With PBE0-D3(BJ)//ωB97X-D3(BJ), we obtain for the gas-phase oxidative addition IrH(CO)3 + CH4 → IrH2(CH3)(CO)3 (remark: the same calculation in ωB97M-V missed its lab check on activation energies) an activation enthalpy at 298 K (from separated reactants, singlet path) of 88.6 kJ/mol.